First-principles data

rubidium niobate (RbNbO3) [P4mm, No. 99]
functional: r2SCAN
magnetization M: 0.00 μ_B/atom

K2Si2O5 [R32]
functional: r2SCAN
magnetization M: 0.00 μ_B/atom

half-Heusler ZrNiBi
functional: r2SCAN
magnetization M: 0.00 μ_B/atom

KSb5S8 [Pc, No. 7]
functional: r2SCAN+rVV10
magnetization M: 0.00 μ_B/atom

CaCu2O2 [I41/amd, No. 141]
functional: HSE06
magnetization M: 0.00 μ_B/atom

K2Bi2Ta2WO12 [Ama2, No. 40]
functional: r2SCAN
magnetization M: 0.00 μ_B/atom

Ba2NH [P-3m1]
functional: r2SCANh
magnetization M: 0.00 μ_B/atom

BaIn2P2 [P63/mmc]
functional: r2SCAN
magnetization M: 0.00 μ_B/atom